bare W(110), reaction RuCpEt(CO)2 → Ru(C5H5)(CO)2* + Et* (RuCpEt(CO)2 = dicarbonyl(cyclopentadienyl)(ethyl)ruthenium), 1.13 nm² cell
functional: r2SCAN+rVV10
Bader charge on the reacting W atom in the transition state: -0.01 e
Bader charge on the reacting Ru atom in the transition state: 0.59 e
Bader charge on the reacting C atom in the transition state: -0.38 e